Computed values

Within optB88-vdW//rev-vdW-DF2, the reaction Ta(Cp)* → Ta* + (Cp)* on N-terminated ε-TaN(10-11) (remark: the same calculation in rev-vdW-DF2 missed its lab check; the saddle has no imaginary mode on a rigid slab) is found to have an activation barrier from the adsorbed reactant of 3.02 eV.
Within RPBE//rev-vdW-DF2, the reaction SiCl2* → SiCl* + Cl* on Rh(111) precovered with 7.9 CO per nm² (1.01 nm² cell) is found to have an activation barrier from the adsorbed reactant of 0.53 eV, a reverse activation barrier from the separately adsorbed products of 0.57 eV and an energy of the transition state less that on the clean surface, both relative to the gas of 1.48 eV.
CH2CHCHC_ad → CHCHCHC_ad + H_ad on TiSi2(021) (C49 phase, Si termination, axes b > c > a) was studied in RPBE//rev-vdW-DF2, where its activation barrier from the adsorbed reactant equals 0.98 eV.
the reaction Al(C2H5)* → Al* + C2H5* on Al-terminated θ-CuAl2(001) was studied in optB88-vdW//rev-vdW-DF2 (remark: the same calculation in rev-vdW-DF2 missed its lab check), where its activation barrier from the adsorbed reactant equals 0.31 eV.